Q: What does r²SCAN+rVV10 give for trigonal SnCdBi$_{8}$Ge$_{6}$Se$_{20}$ (space group No. 156) (non-spin-polarized)?
A: The ΔH$_{f}$ is -0.35 eV per atom.